We ran r²SCAN+rVV10 on monoclinic Sn₂Ba₃P₄ (P2₁/c) and found that its E_hull is 0.0 meV/atom, its atomization energy per atom is 4.05 eV per atom, its density ρ is 4.65 g/cm3 and its spin-orbit-corrected formation energy per atom is -0.964 eV per atom.
We ran r2SCAN on trigonal Cr₈VTa₃ (P3m1) and found that its average Bader volume of Ta is 15.3 Å3, its average Bader volume of V is 11.2 Å3 and its average Bader volume of Cr is 12.9 Å3.
We ran r2SCAN on zinc selenide and found that its pressure coefficient of the band gap dE_g/dP is 65.9 meV/GPa, its calculated V(dE_g/dV) is -4.29 eV, its calculated dE_g^dir/d ln V is -4.29 eV and its bulk modulus under hydrostatic loading is 65.2 GPa. In experiments on it, the pressure slope of the gap is 70 meV/GPa (zincblende, direct gap) and the bulk modulus is 62.4 GPa (zincblende).
When MnSnSe3 (P21/m) is calculated with r²SCAN+rVV10, the EFG V_zz (Mn) is -0.94 ×10²¹ V/m², the Mn-site field-gradient asymmetry parameter is 0.36, the magnitude of the Mn quadrupole coupling constant is 7.52 MHz, the frequency of the uppermost Mn NQR line is 2.20 MHz, the EFG V_zz (Sn) is -3.58 ×10²¹ V/m² and the Sn-site field-gradient asymmetry parameter is 0.89.
When monoclinic PuRb₂Br₄Cl₂ (C2/m) is calculated with r²SCAN+U, the average Bader volume of Rb is 30.5 Å3, the average Bader volume of Pu is 18.6 Å3, the average Bader volume of Br is 40.8 Å3 and the average Bader volume of Cl is 34.3 Å3.
When Ti5NiRu4 (P4/mmm) is calculated with r2SCAN, the DOS at E_F is 0.35 per eV per atom.
When rhombohedral CuPdMgSr (R3m) is calculated with r2SCAN, the shear modulus G is 23.3 GPa, the modulus of elasticity is 59.7 GPa, the transverse contraction ratio is 0.28, the density ρ is 5.04 g/cm3, the bulk modulus under hydrostatic loading is 44.3 GPa and the universal anisotropic index is 0.40.
We ran r2SCAN on orthorhombic ZnFe₂Cr (Cmm2) and found that its magnetisation μ_0M is 1.08 T and its P(E_F) is 15 %.
When orthorhombic Sn₂In₂KBr₇ (Imm2) is calculated with r²SCAN+rVV10, the formation enthalpy is -0.93 eV per atom.
We ran r2SCAN on orthorhombic ordered Nb₅Sn₁.₅Ge₁.₅ (Fmm2) and found that its average Nb Bader charge is 0.63 e, its average Sn Bader charge is -0.99 e and its average Ge Bader charge is -1.11 e.
When cubic ordered Ga₀.₇₅Al₀.₂₅Sb (P-43m) is calculated with r²SCAN+rVV10 shifted to the HSE06 gap, the direct absorption coefficient at 589 nm is 7.4 per μm and the ideal solar conversion efficiency of a 0.5 micron thick PV cell without phonon-assisted absorption is 28.8 %.
We ran r2SCAN on tetragonal ScY₃La₁₂ (P4/mmm) and found that its nearest-neighbour La–La distance is 3.68 Å, its shortest La–Sc distance is 3.68 Å and its shortest La–Y distance is 3.74 Å.